Within r²SCAN+rVV10, the reaction Si-CH3 + CH3OH → Si-OCH3 + CH4 of one molecule with one Si-CH3 bond in organosilicate glass (SiCOH) with two methyl groups to three Si (modelled as Si27C18O45H54) (at one 1.83 Å bond picked as typical, with the attacked Si bonded to 3 O and 1 C, and the leaving C to 3 H and 1 Si at angles of 109°, 111° and 112° to the bond) (remark: not checked against measurements; the glass is a bond-switching model) is found to have a relative energy ΔE of the reactant complex (free gas + empty glass = 0) of -0.45 eV.

A pair made of a silicon vacancy and interstitial hydrogen in alpha-quartz silica [P3221] (charge 0, spin 1/2, about C1 symmetry, nucleus: O with 1 O at 1.33 Å, part of the defect and with the most spin) was studied in DD-PBE0 on HSE06 geometries, where its isotropic part of the ¹⁷O hyperfine tensor equals -62.4 MHz, its uniaxial hyperfine constant b of the oxygen-17 nucleus (A∥ = a + 2b) equals -128 MHz, its e²qQ/h for ¹⁷O equals 20.9 MHz and its ∫(ρ↑ − ρ↓) dV over the atom's Voronoi cell equals 0.765 electrons.

gaseous Pt(CO)3⁺ (doublet, cation of: tricarbonylplatinum) was studied in ωB97X-D3(BJ), where its center–ligand internuclear distance R(Pt–C) equals 1.994 angstrom, its narrowest C–Pt–C angle equals 98 degrees and its max. bond angle C-Pt-C equals 164 degrees.

Mo on Cu's site in amorphous Cu50Ta50 (mean over sites) was studied in RPBE on r²SCAN geometries (remark: not checked against measurements; a learned potential made the glass; only 2 sites gave a value), where its E_f of the substitutional defect relative to bulk Mo and bulk Cu equals 0.32 eV.

the magnesium–silver neutral-atom pair in isolation (lowest electronic state found, classical scattering, repulsive part of the potential, vs. center-of-mass energy) was studied in scalar-relativistic LDA (remark: not checked against measurements), where its diffusion cross-section Q⁽¹⁾ at E = 100 eV equals 3.59 Å², its diffusion cross-section Q⁽¹⁾ at E = 300 eV equals 2.16 Å², its diffusion cross-section Q⁽¹⁾ at E = 1000 eV equals 1.07 Å² and its diffusion cross-section Q⁽¹⁾ at E = 3000 eV equals 0.508 Å².

Within LDA, rocksalt MgO with 3 Mg replaced by Be in a supercell of 16 formula units (stress-free, lowest-energy arrangement identified) (remark: not checked against measurements) is found to have an energy with respect to 0.812 rock-salt MgO + 0.188 wurtzite BeO of 234.5 meV per formula unit.

Tl-doped SiGe (F-43m, 6.25% of Si sites substituted, 1.5×10²¹ cm⁻³) (ordered alloy phase, periodic dopants in the neutral charge state, undoped r2SCAN lattice vectors, spin-orbit effects omitted) was studied in r2SCAN (remark: not checked against measurements), where its Fermi energy below the valence band edge for jellium doping of the pure host to the same hole density equals 0.448 eV.

the reaction (CH3)2NNH2* → N(CH3)2* + NH2* on Ir(111) was studied in RPBE//rev-vdW-DF2 (remark: not checked against measurements), where its ΔE_rxn (species adsorbed separately) equals -0.81 eV.

Within PBE0-D3(BJ)/SMD//B3LYP-D4, the aqueous cleavage of the Si-H bond of Si(SiH3)(OH)2-H (a cluster model of silicon) by F⁻ (3 further explicit waters, etchant at 1 mol/L, associative path) (remark: this method missed its lab check) is found to have a G(reactant complex) − G(separated reactants) at 25 °C of 8.5 kJ mol⁻¹, an activation free energy from the separated reactants to the first transition state (Si–F bond formation) at 25 °C of 37.7 kJ mol⁻¹, a G_rel of the 1st intermediate (adduct, T = 25 °C, referenced to separated reactants) of 30.1 kJ mol⁻¹, a G_rel(TS2) at 25 °C (Si–H bond rupture, isolated reactants = 0) of 59.1 kJ mol⁻¹, a ΔG(IM2) relative to isolated reactants (bond cleaved, new group on central atom, T = 25 °C) of 55.5 kJ mol⁻¹ and a TS3 free energy referenced to the free reactants (H transfer, 25 °C) of 65.5 kJ mol⁻¹.

CaCu4In [F-43m] (r2SCAN lattice parameters and atomic positions) was studied in HSE06, where its product of bulk resistivity and electron mean free path, ρ₀λ, for constant mean free path equals 11.4 ×10⁻¹⁶ Ω m².

Within r²SCAN+rVV10 on r²SCAN geometries, one impact of a neutral 35 eV Ar atom on chlorine-terminated silicon (100) in the 2×1 reconstruction (one Cl at each end of every dimer) (incident along the normal, aimed at a point 0.1 Å from the middle of the widest gap between the top atoms, on a line that passes 1.90 Å from Si 1.2 Å below the top and 0.15 Å from Si 2.5 Å below the top, slab at 0 K, at the moment of the greatest force on the projectile) (remark: not checked against measurements; one trajectory, not a mean) is found to have a potential energy relative to the slab at rest and the projectile at infinity of 18.04 eV.

HfO2:Ce (6.25 cat%) in the monoclinic P21/c phase (epitaxially strained to the (001) plane of the polar phase at -1% biaxial strain, in its own lowest-energy orientation, single Hf30Ce2O64 SQS) was studied in LDA (remark: not checked against measurements), where its one third of the trace of the static dielectric tensor at fixed strain equals 17.9, its static permittivity normal to the film at fixed strain, with its long axis along the film's normal and its twofold axis in the film's plane equals 15.2, its average high-frequency dielectric constant ε_∞ equals 5.17, its lowest principal static κ at fixed strain equals 15.0, its intermediate principal value of the clamped static dielectric tensor equals 18.7 and its largest principal static dielectric constant at fixed strain equals 20.0.

Interstitial titanium in gallium nitride (charge +1, spin 3/2, about C3v symmetry, nucleus: N with 4 Ga at 1.92 to 2.05 Å and 1 Ti at 2.18 Å, 2.18 Å from the atom with the most spin, mean of 3 alike) was studied in r²SCAN on HSE06 geometries (remark: the ground state is unsure), where its C_Q(¹⁴N) equals 0.24 MHz and its ∫(ρ↑ − ρ↓) dV over the atom's Voronoi cell equals 0.132 electrons.

the reaction Ni(tmeda)(CH3)Cl* + H* → Ni(tmeda)Cl* + CH4* on Al/Ni-terminated NiAl(110) (tmeda: tetramethylethylenediamine) was studied in optB88-vdW//rev-vdW-DF2 (remark: this method puts whole depositions too far uphill; a bond is so stretched that an adsorbate may be little more than its pieces), where its ΔE_rxn (species adsorbed separately) equals -1.34 eV.

An O atom (bonded to 1 Ti at 1.83 Å and 2 Hf at 2.07 to 2.10 Å; 2.8 Å from the defect's centre; 1.8 Å into the amorphous HfO2 from the electrode's outer plane) at interstitial O (1.8 Å into the amorphous HfO2 from the electrode's outer plane) in a stack of metal-insulator-metal stack (amorphous HfO2, TiN(001) electrodes, O excess of 5.2 atoms/nm²) was studied in r²SCAN ΔSCF (remark: atoms' shifts narrowly missed their lab check; one small model of the interface; the stack has a lower, rebuilt form; includes a wider rearrangement of the stack; atoms move off their sites), where its ΔE_B(O 1s) relative to the same atom in the defect-free system equals -0.23 eV.

A Ga atom (bonded to 4 O; 3.79 Å from the defect) at an O vacancy holding one H (charge -1; as H on metal; the missing O was bonded to 3 In and 1 Ga; nearest metals Ga at 1.6 Å, In at 2.3 Å, In at 2.6 Å, In at 3.0 Å and In at 3.6 Å) in amorphous oxide of In and Ga in the atomic ratio 3:1 was studied in HSE06 on r²SCAN geometries (remark: such values missed their lab check; a learned potential made the glass; it may ionize in a larger cell; metals trap two of the electrons, and in HSE06 such forms are almost never as stable as charge +1), where its C_Q(⁷¹Ga) equals -10.4 MHz.

two Sc atoms substituting for Ga, paired, at the 180° domain wall on (10-10) in wurtzite GaN (zigzag IDB*, q = 0, defect sites (0.333, 0.667, 0) and (-0.667, -0.333, 0) in the nonpolar parent cell, 1 defect per 99 Å²) was studied in r²SCAN on r²SCAN+rVV10 geometries (remark: not checked against measurements), where its E_bind (defect–wall, positive when attractive) equals 0.109 eV and its defect energy offset between the two domains, magnitude equals 0.000 eV.

Within r2SCAN, an H atom (neighbours Ga at 2.04 Å (which has 4 O); nearest O at 2.29 and 2.36 Å) with the most spin in its sphere at interstitial H (charge 0; as H on metal; nearest metals Ga at 2.0 Å, Ga at 2.7 Å, Ga at 2.8 Å, Ga at 3.0 Å and Ga at 3.1 Å) in amorphous In-Ga oxide (In:Ga = 1:2) (remark: a learned potential made the glass; this form is never the stable one in HSE06) is found to have an isotropic hyperfine coupling a_iso(¹H) of 1261 MHz, a ¹H hyperfine coupling tensor principal component (smallest in magnitude) of 1255 MHz, a ¹H hyperfine coupling tensor principal component (intermediate in magnitude) of 1258 MHz and a principal hyperfine parameter A_ii of ¹H (largest in magnitude) of 1270 MHz.

the ionizing collision of an electron with a free SeOCl2 molecule producing SeOCl + Cl⁺ + 2e was studied in B2GP-PLYP-D3(BJ)//ωB97X-D3(BJ) (remark: not checked against measurements), where its reaction threshold energy from thermochemistry at 0 K equals 15.06 eV.

Within RPBE//r²SCAN+rVV10, the removal of one surface atom as H2O(g) on anatase TiO2 (001), hydroxylated with 4.7 terminal OH per nm², at a HCl coverage of 6.2 per nm² (1.28 nm^2 surface supercell) (remark: not checked against measurements; an upper bound) is found to have a ΔE_removal at the most favorable site found, with any ligands drawn from the surface of -0.04 eV.

a supported Sb_6 cluster on a single layer of MoS2 (most stable configuration found, no reaction with the surface) was studied in rev-vdW-DF2 (remark: the same calculation in r2SCAN+rVV10 missed its lab check), where its energy gain per atom on clustering of isolated adatoms (positive if clustering is favorable) equals 2.03 eV, its ΔE for detaching one adatom to infinite separation on the surface equals 2.53 eV, its energy released per atom on forming the adsorbed cluster from free gas-phase atoms (positive if exothermic) equals 2.53 eV, its fragmentation energy into adsorbed clusters of 4 and 2 atoms equals 1.17 eV and its fragmentation energy into adsorbed clusters of 3 and 3 atoms equals 2.38 eV.

the gas-phase ion-pair formation e⁻ + SnH3F → SnH2F⁺ + H⁻ + e⁻ was studied in B2GP-PLYP-D3(BJ)//ωB97X-D3(BJ) (remark: not checked against measurements), where its reaction threshold energy from thermochemistry at 0 K equals 10.64 eV.

Within ωB97M(2)//PBE0-D3(BJ), the gas-phase reaction Al(EtCp)Cl2 → AlHCl2 + cyclo[C(CHCH3)CHCHCHCH] (remark: not checked against measurements) is found to have a reaction enthalpy at 298 K of 189.8 kJ mol⁻¹.

the +2 charge state of a peroxide created by self-trapping of holes in a-In-Zn-O (In-to-Zn ratio of 5 to 1) (in the few-Å vicinity of a VBM O atom, initially threefold coordinated (Zn 1.90 Å, In 2.09 Å, In 2.22 Å)) was studied in DD-PBE0 (remark: a learned potential made the glass; not checked against measurements, and a related check on crystals missed; one site in one model), where its (2+/0) transition level below the conduction band equals 1.18 eV and its (2+/0) transition level above the valence band equals 1.48 eV.